We ran DFT-PBEsol on Y₄Te₃S₄ in C2/m and found that its formation energy is -1.76 eV per atom.
We ran HISS on Sc₂YGaN₄ in C2/m and found that its incompressibility is 210 GPa.
We ran LDA+SOC on Fr2Rb6Te3Se in Fmm2 and found that its calculated lowest direct bandgap is 1.329 eV.
When Ni2CuIn in I4/mmm is calculated with DFT (r2SCAN), the formation energy is -0.06 eV per atom.
We ran PET-MAD-S 1.6 (machine-learned potential) on ordered Mg₀.₈Hg₀.₂S in R3m and found that its formation energy is -1.38 eV per atom.
We ran DFT-PBEsol on ordered La₂Se₁.₅S₀.₅Po in Cm and found that its formation energy is -1.81 eV per atom.
When In₅NP₄ in Imm2 is calculated with DFT (r2SCAN), the lowest optical phonon frequency at Γ (imaginary shown as negative) is 55.16 cm⁻¹.
We ran rMS-RPBEl on HfPtPdCu in I-4m2 (+2.4% biaxial strain in the (001) plane) (remark: doubtful) and found that its strain energy E_s is 12.70 meV/atom.
We ran DFT (r2SCAN) on Nb5Zn in Cmmm and found that its cell volume per atom is 17.4 Å³ per atom.
When CsYIn2Br6 in R3 is calculated with HISS, the cell volume per atom is 42.0 Å³ per atom.
We ran hybrid DFT (HSE06) on GaAlS2Se in Cm (+0.5% biaxial strain in the (100) plane) and found that its lowest optical phonon frequency at Γ (imaginary shown as negative) is 89.51 cm⁻¹.
We ran r2SCAN+D3(BJ) on HfSn₂S₆ in P3̄1m and found that its formation energy is -0.96 eV per atom.
We ran SevenNet-l3i5 (machine-learned potential) on ordered Mg₀.₂₅Hg₀.₇₅S₀.₅Te₀.₅ in Pm (+1.6% (001) biaxial strain, out-of-plane dimension fixed) (remark: without LO-TO splitting) and found that its top zone-centre optical mode is 292 cm⁻¹.
When lithium niobite (LiNbO₂) is calculated with DFT (LDA), the calculated E_gap is 1.65 eV.
When RhAg₄ in I4/m (uniaxial strain ε = -2.4% along [001]) is calculated with r2SCAN+rVV10, the calculated E_gap is 0.00 eV.
When stannite Cu₂CdSnS₄ (uniaxial strain ε = +2.4% along [001]) is calculated with BEEF-vdW, the lowest optical phonon frequency at Γ (imaginary shown as negative) is 58.19 cm⁻¹.
When Mg3Y6Cu2Ni in Cmmm (+0.5% biaxial strain in the (010) plane) is calculated with r2SCAN+rVV10, the cell volume per atom is 24.0 Å³ per atom.
We ran PET-OMat-S (machine-learned potential) on HfZrCrN₃ in C2 and found that its cell volume per atom is 11.1 Å³ per atom.
When MgFeNi2C in P4/mmm is calculated with DFT (r2SCAN) (remark: doubtful), the lowest optical phonon frequency at Γ (imaginary shown as negative) is 154.7 cm⁻¹.
When ordered Zr₄Al₀.₅Ga₀.₅ in P4/m is calculated with DFT (LDA), the cell volume per atom is 20.1 Å³ per atom.
When NbCu in P6₃/mmc is calculated with DFT-PBEsol, the formation energy is 0.58 eV per atom.
We ran PET-MAD-S 1.6 (machine-learned potential) on ordered GeS₀.₅SeTe₀.₅ in P3m1 (remark: doubtful: it includes the strain energy of another functional's geometry) and found that its formation energy is -0.09 eV per atom.
We ran HISS on stannite Cu₂ZnSnSe₄ ((110) biaxial strain, ε = +2%) and found that its calculated E_gap is 1.08 eV. In the lab, unstrained Cu2ZnSnSe4 (kesterite, I-4) shows a band gap of 1.0 eV (approximate value).
When CdHg₂S₂Se in R3m is calculated with DFT (r2SCAN), the cell volume per atom is 27.0 Å³ per atom.